IrFe<sub>3</sub>LaSb<sub>12</sub> (R-3, #148) (temperature: 300) was studied in Boltzmann equation in PET-MAD, on a structure that the potential relaxed and DFT didn't, where its average lattice thermal conductivity at 300 K from the Boltzmann transport equation with a machine-learned potential equals 1.59 W m⁻¹ K⁻¹, its MLIP-BTE lattice thermal conductivity κ<sub>L</sub> in the best-conducting direction at 300 K equals 1.76 W m⁻¹ K⁻¹, its lowest directional lattice thermal conductivity at 300 K from the Boltzmann transport equation with a machine-learning interatomic potential equals 1.51 W m⁻¹ K⁻¹, its ratio of largest to smallest principal lattice thermal conductivity at 300 K from the phonon Boltzmann equation with a machine-learnt potential equals 1.17, its directionally averaged lattice thermal conductivity κ<sub>L</sub> of the isotopically pure crystal at 300 K from the phonon BTE with an ML potential equals 1.60 W m⁻¹ K⁻¹ and its phonon ⟨Γ/ω⟩ at 300 K (MLIP, BTE) equals 1.44 %.

AgOCN (P2<sub>1</sub>/m, #11) was studied in optB86b-vdW, where its D<sub>calc</sub> equals 4.15 g/cm3 and its energy relative to competing phases equals 265 meV/atom. In the lab, AgOCN (P21/m) shows a density of 4 g/cm³ (cyanate).

Mg3Nb6O11 (P-3m1) was studied in HSE06, where its calculated smallest direct gap equals 1.69 eV.

Within r²SCAN+rVV10, Lu3HfTe4 (Pm-3m) is found to have a ΔE<sub>f</sub> of -1.00 eV per atom.

Within Boltzmann equation in r²SCAN, AlInO<sub>3</sub> (Pnma, #62) is found to have a Wigner coherence term as a fraction of the total lattice thermal conductivity at 300 K (r2SCAN, Boltzmann transport) of 2.25 %, a ratio of κ<sub>L</sub> in the most conductive direction to that in the least conductive at 300 K (Boltzmann transport, r²SCAN) of 2.07, a r2SCAN phonon thermal conductivity κ<sub>ph</sub> in the direction of poorest heat conduction at 300 K of 10.3 W m⁻¹ K⁻¹, an average relative linewidth ⟨Γ/ω⟩ at 300 K from the r2SCAN phonon Boltzmann equation of 1.23 % and a r2SCAN BTE lattice thermal conductivity at 300 K, averaged over x, y and z of 14.71 W m⁻¹ K⁻¹.

Within r2SCAN, Mo<sub>2</sub>PrSi<sub>2</sub>C (P4/mmm, #123) (remark: 4f levels left out) is found to have a calculated band gap E<sub>g</sub> of 0.00 eV.

HfIrSn (F-43m) was studied in anisotropic Eliashberg theory in r²SCAN, where its anisotropic Eliashberg T<sub>c</sub> (r2SCAN) equals 3.2 K.

Within r²SCAN+rVV10, the (130) facet of TaAgCs<sub>2</sub>Te<sub>4</sub> (C2, #5) is found to have a specific surface energy of 0.24 J m-2.

TiPb<sub>6</sub>O<sub>8</sub> (P2<sub>1</sub>, #4) was studied in Meep, on r²SCAN with the gap of HSE06, where its polarization extinction ratio (PER) of the wire grid at 248 nm equals 45.8 dB and its wire-grid polarizer transmittance at 248 nm equals 41 %.

Ti<sub>5</sub>Zn<sub>3</sub>Mg<sub>2</sub>O<sub>15</sub> (Cc, #9) was studied in r²SCAN+U, of the electrons alone, at long wavelengths, where its refractive index (RI) equals 2.265 and its birefringence equals 0.114.

WNiPb<sub>2</sub>O<sub>6</sub> (Pnma, #62) (temperature: 300) was studied in r²SCAN+U (remark: without scattering by spins), where its largest principal value of the r2SCAN+U BTE lattice thermal conductivity tensor at 300 K equals 1.49 W m⁻¹ K⁻¹, its average lattice thermal conductivity of the isotopically pure crystal at 300 K (BTE, r2SCAN+U) equals 1.21 W m⁻¹ K⁻¹, its BTE-calculated LTC along the a axis at 300 K using r2SCAN+U equals 0.90 W m⁻¹ K⁻¹, its κ<sub>lat</sub>,b (300 K, BTE, r²SCAN+U) equals 1.49 W m⁻¹ K⁻¹ and its phonon thermal conductivity in the c direction at 300 K from the BTE with r2SCAN+U force constants equals 1.21 W m⁻¹ K⁻¹.

KTiO<sub>10</sub>N<sub>3</sub> (P2<sub>1</sub>, #4) was studied in r²SCAN, of the electrons alone, at long wavelengths, where its refractive index (RI) equals 1.643 and its birefringence equals 0.081.